Computed values

PtAu2Bi6 (P-31m, no. 162) by r2SCAN+rVV10 → Pt 5d projected DOS at the Fermi level (states/eV per Pt atom) 0.27, Au 5d projected DOS at the Fermi level (states/eV per Au atom) 0.10, Bi 6s projected DOS at the Fermi level (states/eV per Bi atom) 0.040, Bi 6p projected DOS at the Fermi level (states/eV per Bi atom) 0.50